| Compound | Symmetry | System | Functional | Remark | Result | expt. |
|---|---|---|---|---|---|---|
| Nb2Co3Si Laves phase | - | - | DFT (r2SCAN) | the magnetic order is undecided | total magnetic moment per atom 0.00 Bohr magnetons per atom | - |
| cubic sodium tetraselenoantimonate | - | - | HSEsol | - | high-frequency dielectric constant 5.24; min ω_opt(Γ) 60 cm⁻¹; highest Γ-point phonon frequency including LO–TO splitting 276 cm⁻¹ | - |
| GeAs4Se7 | No. 164 | - | rev-vdW-DF2 | - | calculated density 5.57 g cm⁻³; energy above the lowest-energy combination of other phases 5 meV/atom | - |
| Ba5V5O14 | No. 164 | - | DFT (r2SCAN) | - | calculated density 5.57 g cm⁻³; energy above the lowest-energy combination of other phases -4 meV/atom; cohesive energy 6.02 eV/atom | - |
| Ba2YGaTe5 | Cmc21 | - | r2SCAN+rVV10 | - | max. principal κ_L (300 K, BTE, r2SCAN) 2.59 W/(m·K); lattice thermal conductivity relative to bulk for a grain size of 50 nm at room temperature (dispersion-corrected r2SCAN) 66.5 % | - |
| SiSe (silicon monoselenide) | No. 36 | - | DFT (r2SCAN) | - | enthalpy of formation -0.34 eV/atom | - |
| HgIn4P4S | No. 160 | temperature: 300, mass of: Hg, mass: 114.8 | Boltzmann equation in r2SCAN, with Hg's mass set to 114.8 | - | average lattice thermal conductivity at room temperature (BTE, r2SCAN) with the atomic mass of one element changed 4.94 W/(m·K); phonon thermal conductivity κ_ph in the highest-κ direction at room temperature, from the Boltzmann equation with r2SCAN and a modified mass for one element 6.34 W/(m·K); κ_lat along the lowest-conductivity axis (T = 300 K, BTE, r²SCAN, mass of one atomic species changed) 2.15 W/(m·K); ratio of maximum to minimum directional lattice thermal conductivity at room temperature from the Boltzmann transport equation with r2SCAN and an altered atomic mass for one element 2.94; isotopically pure average lattice thermal conductivity at room temperature (r2SCAN, BTE, one element's mass changed) 4.96 W/(m·K); mean relative phonon linewidth at room temperature (BTE, r2SCAN, one element's mass changed) 1.86 % | - |
| Cu6SnGe | No. 25 | - | DFT (r2SCAN) | - | shear modulus 47 GPa; Young modulus 126 GPa | - |
| Cu2ZnSiSe2S2 | No. 5 | - | DFT (r2SCAN) | - | lattice thermal conductivity κ_a at room temperature from r2SCAN BTE calculations 5.66 W/(m·K); lattice thermal conductivity along the b axis at room temperature (BTE, r2SCAN) 5.67 W/(m·K); κ_L,c(300 K) from DFT (r2SCAN) + phonon BTE 5.84 W/(m·K); phonon mean free path at which the normalized cumulative κ_L reaches 0.5 (BTE with r2SCAN, T = 300 K) 172.3 nm; isotope-pure κ_ph at room temperature, averaged over directions (BTE, r2SCAN) 5.75 W/(m·K); four-phonon (4ph) share of scattering among the phonons responsible for heat transport at room temperature from the Peierls–Boltzmann equation in r2SCAN 12.3 % | - |
| TiGaGe | No. 63 | - | r2SCAN with the coupling to phonons | - | electronic heat capacity coefficient calculated with r2SCAN, after any correction for spin-orbit interaction 4.97 mJ/(mol K²) | - |
| SrCuO2 | No. 63 | - | DFT (r2SCAN) | - | calculated density 5.34 g cm⁻³; energy above the lowest-energy combination of other phases -10 meV/atom; cohesive energy 4.77 eV/atom | density = 5.32 g/cm³ (single crystal, X-ray density) |
| (30-31) ScRh6P4 surface | No. 174 | - | DFT (r2SCAN) | - | surface energy 1.60 J/m2 | - |